Computed values

When an O vacancy (charge +1; the missing O was bonded to 2 In and 2 Zn; nearest metals In at 1.9 Å, In at 2.3 Å, Zn at 2.3 Å, Zn at 2.4 Å and Zn at 3.4 Å) in amorphous In-Ga-Zn oxide (In:Ga:Zn = 1:3:2) is calculated with HSE06 on r2SCAN geometries (remark: not checked against measurements; a learned potential made the glass; this form is never the stable one in HSE06), the square root of the second central moment of the full EPR spectrum due to In, Ga and H hyperfine interactions is 407.7 mT, the rms width of the whole ESR spectrum from In, Ga and H hyperfine coupling with the dominant nucleus omitted is 50.3 mT and the spin participation ratio (as a fraction of a cell of about 170 atoms) is 0.041. When the reaction O-H* + O-Ru(EtCp)* → (O)2Ru* + EtCpH (later ligand exchange; following O-H* + Ru(EtCp)(dmpd) → O-Ru(EtCp)* + Hdmpd; the grafted Ru is bonded to one O and one OH of the surface; dmpd = 2,4-dimethylpentadienyl) on amorphous SiO2 surface with an OH density of 4.1 nm⁻² (slab model with a 1.45 nm² lateral cell) is calculated with ωB97M-V//r2SCAN+rVV10 (remark: not checked against measurements; one patch of a glass that a learned potential made), the reaction energy to separated products at the most favorable site found is 4.00 eV. We ran r²SCAN on a self-supporting film (orientation (0001), thickness 0.8 nm) of hexagonal molybdenum phosphide in #187 (5 atomic layers, Mo-terminated on both sides, ordered H adlayer of 5.5 atoms/nm² on the top surface, T = 300 K, transport along [1-100]) (remark: not checked against measurements; magnetic here, unlike the bulk, perhaps spuriously; functionals differ widely on its moments) and found that its ballistic Landauer conductance per width is 6.29 G₀/nm, its ballistic conductance per unit cross-sectional area is 0.613 ×10¹⁵ S/m², its (G_bal/A)/(G_bal/A)_bulk is 1.03, its σ/σ_bulk in the constant relaxation time approximation with τ = τ_bulk is 0.522, its G↑/(G↑ + G↓) in the ballistic limit (↑ = majority spin) is 41 % and its ballistic conductance relative to the clean film along the same crystal direction is 0.863. When an Al_In-H_i pair in c-indium oxide (q = +1, point group C1) is calculated with r²SCAN, the length of the defect's H-O bond is 0.981 Å, the H...O separation between the hydrogen of the defect and the closest acceptor it points towards is 1.871 Å, the mean Al–O distance (defect Al to 2 O neighbours) is 1.924 Å and the net integrated spin magnetization is 0 μ_B. When the In_Sn defect in cassiterite (tin dioxide) (most stable configuration of each charge state) is calculated with DD-r2SCAN (remark: not checked against measurements), the charge-state -1 relaxation volume, Fermi level pinned to the valence band edge is 4.8 Å³, the defect relaxation volume in charge state -1 at E_F = E_CBM is -3.8 Å³, the sensitivity of the defect formation energy to biaxial tensile strain in the (001) plane, charge state -1, electron chemical potential at the VBM is -80 meV/% and the strain coefficient of the formation energy for uniaxial stress along [100], tension positive, charge state q = -1, E_F = VBM is -16 meV/%. We ran PBEsol (partly with r2SCAN force constants) + T-matrix and Boltzmann transport on the Pt_C defect in 4H-silicon carbide (4H structure, k site of the C sublattice, defect charge +2, 1e20 defects per cm³, phonon-carrier scattering excluded, isotropic average) (remark: the same calculation in r2SCAN missed its lab check on dopants that give free carriers; the defect's scattering is probably a little low; from a small supercell, whose images affect the defect strongly) and found that its phonon thermal conductivity at 200 K is 135 W/(m K), its phonon thermal conductivity at 400 K is 91.9 W/(m K) and its phonon thermal conductivity at 600 K is 71.2 W/(m K). When Sm-doped m-HfO2 (P21/c), 18.8 cat% Sm, with 4.69% compensating O vacancies (σ = 0, single SQS configuration, Hf26Sm6O61) is calculated with LDA (remark: not checked against measurements), the ε_∞ (mean) is 4.83. We ran GGA-PBEsol on Al at the Cu(111)/Ta-terminated rock-salt TaN(111) coincidence interface (1 solute per 0.72 nm², 13:9 surface unit cell match, twist angle 13.9°, TaN strain -2.3% and -2.3%) (remark: the same calculation in r2SCAN missed its lab check; an idealized interface, with no sites tried inside the TaN; the partner has distorted; the conductor would break within itself first) and found that its free-surface minus interface segregation energy per solute atom (Rice-Wang, negative = embrittling), with the solute on the Cu fracture surface is -0.06 eV. When the C_i defect in sapphire (alumina) (charge +3, spin 1/2, about C1 symmetry, nucleus: C with 3 O at 1.36 to 1.38 Å and 1 Al at 2.24 Å, part of the defect and with the most spin) is calculated with r2SCAN on HSE06 geometries (remark: a lower, rearranged state exists), the ∫(ρ↑ − ρ↓) dV over the atom's Voronoi cell is 0.655 electrons. We ran ωB97M-V/SMD//B3LYP-D4 on the first intermediate in the aqueous oxidation of the Si-Si bond of SiH2(OH)-SiH(SiH3)2 (a cluster model of silicon) by H2O2 (3 further explicit waters, etchant at 1 mol/L, multistep oxidation; at this point: adduct) and found that its Wiberg index of the scissile Si–Si bond to the leaving group is 0.89, its IAO partial charge of the central Si is 0.93 e and its net atomic charge of the leaving Si from IAO population analysis is -0.06 e. We ran binary-encounter-Bethe (BEB) theory on Hartree-Fock orbitals with an ωB97M-V threshold on gaseous GeF2(NH2) (name: amidodifluorogermanium) (remark: not checked against measurements) and found that its total electron-impact ionization cross section Q_ion(70 eV) is 6.59 Å², its total electron-impact ionization cross section Q_ion(100 eV) is 6.81 Å², its total electron-impact ionization cross section Q_ion(200 eV) is 5.91 Å², its total electron-impact ionization cross section Q_ion(500 eV) is 3.73 Å² and its total electron-impact ionization cross section Q_ion(1000 eV) is 2.33 Å². We ran r2SCAN + Landauer transport on C at the asymmetric 35.4° grain boundary (1 -4 1)/(-11 -4 5) (Σ27) in fcc Cu (lowest-energy solute arrangement identified, 9.83 per nm²) (remark: this method missed its lab check on pure metals' clean boundaries; the solute changed the boundary's structure; a lower structure may exist) and found that its segregation-induced change in GB specific resistance is 0.509 fΩ m², its area-normalized resistance is 0.676 fΩ m², its ⟨R⟩, average electron reflection probability is 43.3 % and its specific Landauer conductance (per unit area) is 0.6407 ×10¹⁵ S/m². When the gas-phase ion-pair formation e⁻ + Sn(CH2tBu)Cl3 → Sn(CH2tBu)Cl2⁺ + Cl⁻ + e⁻ is calculated with ωB97M-V//ωB97X-D3(BJ) (remark: not checked against measurements), the 0 K thermochemical threshold energy is 7.54 eV. We ran r2SCAN (VASP) on Tl substituting for Ge at the (111) coherent twin boundary in cubic germanium in #227 (net charge -1 e) and found that its QTAIM charge of Tl in the site adjacent to the fault plane is 0.0 e, its minimum Tl–Ge separation for the site nearest the fault plane is 2.588 Å, its off-site shift Δr(Tl) at the site closest to the fault is 0.02 Å, its Bader charge of Tl far from the fault is 0.0 e, its shortest Tl–Ge bond length far from the fault is 2.583 Å and its off-center displacement of Tl far from the fault is 0.00 Å. We ran DD-RSH-CAM on the P_Ga defect in CuAu-I GaAlAs2 (ordered phase of the alloy) and found that its r_min(P–As), charge state q = -1 is 2.37 Å and its magnitude of the P displacement from its lattice site for defect charge -1 is 1.16 Å. When the Mo_Al defect in cubic In3AlAs4 in #215 (ordered phase of the alloy) is calculated with r2SCAN+rVV10, the QTAIM charge of the Mo atom with the defect in the +1 charge state is 0.97 e. When MoO2Cl2 adsorbed on a full inhibitor layer of (diethylamino)trimethylsilane (bound by SiMe3(NEt2) → C4H10N* + SiC3H9*; 1.3 per nm²), less one molecule per cell, on bare Mo(110) (1.54 nm² cell, gas at 10 Pa) is calculated with transition-state theory on rev-vdW-DF2//r2SCAN+rVV10 (remark: not checked against measurements; with estimated vibrations), the log10 of the equilibrium site occupancy (fraction of sites) by the intact molecule at 400 °C, neglecting reactions is 0.0. When the reaction Mg* + 2 F* + H2(g) → Mg vacancy + MgHF(g) + HF(g) at a top Mg atom (originally bonded to 5 F) on MgF2 (110) (periodic surface cell, 1.58 nm² in area) is calculated with RPBE//r2SCAN+rVV10 (remark: r2SCAN+rVV10 missed its lab check on which materials etch), the overall reaction energy, normalized per atom removed is 5.91 eV. When a Zn atom (bonded to 4 O; 3.67 Å from the defect) at interstitial H (charge +1; as a hydroxyl; nearest metals Zn at 2.1 Å, Zn at 2.4 Å, In at 2.6 Å, In at 2.7 Å and Zn at 2.7 Å) in amorphous In-Zn-O with In:Zn = 1:3 is calculated with LAK on r2SCAN geometries (remark: such values missed their lab check; a learned potential made the glass; includes a lasting rearrangement of the glass), the ⁶⁷Zn quadrupole coupling constant (C_Q) is 8.1 MHz. When the reactant-side complex (gas-phase ligand exchange, TaF5 + SiH3N(CH3)2 → Ta(N(CH3)2)F4 + SiH3F) (spin multiplicity 1) is calculated with ωB97X-D3(BJ), the Si-F internuclear distance for the bond formed in going from reactants to products is 2.76 Å and the Mayer bond order (MBO) of the Si–F bond created during the reaction is 0.05. We ran r²SCAN on the Zr_Rh defect in cubic rhodium in #225 and found that its relaxation volume in a 216-site supercell is 6.6 Å³, its shortest defect–Rh distance is 2.72 Å and its Bader charge on the Zr point-defect atom is 1.73 e. When aqueous [Co(H3SiO4)(OH)(H2O)4] (octahedral, quartet, ligand bound by 1 O, protonated at O ×3; ligand, in any protonation state: silicate) is calculated with ωB97M-V/SMD//B3LYP-D4 with no outer waters, the orbital energy of the HOMO is -9.279 eV, the energy of the lowest unoccupied molecular orbital (which may be diffuse) is 0.498 eV, the Gibbs energy of solvation in a continuum solvent is -232.7 kJ mol⁻¹ and the total dipole μ_tot is 15.17 D. We ran r²SCAN on a Ga atom (neighbours O at 1.80, 1.87, 1.87 and 1.89 Å; nearest metal Ga at 3.12 Å; 3.16 Å from the defect) at interstitial H (charge 0; as H on metal; nearest metals Zn at 1.9 Å, In at 2.7 Å, Ga at 2.9 Å, Ga at 3.2 Å and In at 3.2 Å) in amorphous InGaZnO4 (remark: a learned potential made the glass; the structure isn't a minimum in HSE06; this method's Ga and In couplings were 30 to 70% too small in two measured radicals; the isotropic part lacks core polarization; this form is never the stable one in HSE06) and found that its ⁶⁹Ga isotropic hyperfine coupling constant is -19.5 MHz, its ⁶⁹Ga principal HFCC (smallest in magnitude) is -18.2 MHz, its intermediate-magnitude ⁶⁹Ga A-tensor principal component is -19.8 MHz and its ⁶⁹Ga hyperfine principal value (largest in magnitude) is -20.5 MHz. When P_i diffusion in hexagonal ruthenium in #194 is calculated with RPBE on rescaled r2SCAN geometries (remark: not checked against measurements; the small cell strains the interstitial, raising its energy; the small cell strains the saddle, raising its energy), the E_m along [001] (no ZPE) is 0.88 eV and the migration energy E_m along [001] including r2SCAN ZPE is 0.86 eV.